Simulation summary

Al5 Rh1 Ru4, (110) thin film, about 9 Å thick ({310} on the underlying cubic axes), with Pt for the outermost Al by HSE => work function Φ 4.6 eV
Hf1 Pd2 Pt1 (space group Cmcm), (001)-oriented surface, 6.9 Å film by GGA-PBEsol => work function Φ 5.1 eV
Sn1 V7 (space group I4/mmm), (100)-oriented surface, 8.5 Å film by r2SCAN+SOC => work function Φ 4.6 eV
Ga1 Te1 Y2 (space group R-3m), (11-20)-oriented surface, 10.1 Å film by GGA-PBEsol => work function Φ 3.2 eV
TiTaMoIr, (110) film, about 9 Å thick, with Ni for the outermost Ir by GGA-PBEsol => work function Φ 4.5 eV
Ca1 Cd2 Cu9 (space group P4/mbm), (100)-oriented surface, 8.3 Å film by r²SCAN => work function Φ 4.4 eV
Pt1 Rh2 (space group I4/mmm), (100)-oriented surface, 4.1 Å film by mBEEF => work function Φ 4.7 eV
Pt7 Rh3, (100) thin film, about 14 Å thick ({110} on the underlying cubic axes), with Au for the outermost Pt by SG4 => work function Φ 4.8 eV
Ag1 Au1 Ca1 Pd1 (space group I-4m2), (100)-oriented surface, 6.3 Å film by GGA-PBEsol => work function Φ 3.6 eV
Al1 Fe4 Si2 V1 (space group R-3m), (11-20)-oriented surface, 3.9 Å film by GGA-PBEsol (remark: doubtful) => work function Φ 4.8 eV
N5 Nb3 Ti2 (space group C2/m), (010)-oriented surface, 6.5 Å film by HSEsol => work function Φ 2.6 eV
P1 Sc5 Se4 (space group I4/m), (100)-oriented surface, 17.0 Å film by HSE03 => work function Φ 2.8 eV
Ni1 Ru2 Sc3 Sn3, (10-10) thin film, about 13 Å thick (on the ordered crystal's own axes), with Ti for the outermost Sc by HSE => work function Φ 4.4 eV
Au1 Ca5 Zn4 (space group P4/mmm), (110)-oriented surface, 5.1 Å film by SG4 => work function Φ 2.8 eV
TiNbNi (space group Ima2), (010) surface, 6.1 Å film by optB88-vdW => work function Φ 3.3 eV
Cu1 Ni1 Zr4 (space group I422), (100)-oriented surface, 6.5 Å film by HSE => work function Φ 3.1 eV